crystal & symmetry & system & theory & density of electronic states g(E) within roughly 0.2 eV on either side of the Fermi level [states/eV per atom] \\
\hline
Co$_2$Hf$_3$Si$_4$ & C2/m & (110) face, film thickness 7.1 Å & DFT (PBEsol) & 0.665 \\